Simulation summary

r²SCAN+rVV10 gives the reaction [C4H9S]* + HfI4 → I* + [C4H9S]HfI3 at a full inhibitor layer of butanethiol (bound by BuSH → C4H9S* + ½ H2; 5.7 per nm²) on bare Ru(0001) surface (in-plane cell area 1.57 nm²) (remark: an inhibitor lifts off the surface, over an unknown barrier; includes a rearrangement of the surface) a Bader charge of the reacting Ru atom at the transition state of 0.11 e, a Bader charge of the reacting S atom at the transition state of -0.54 e, a Bader charge of the reacting Hf atom at the transition state of 2.00 e and a Bader charge of the reacting I atom at the transition state of -0.42 e.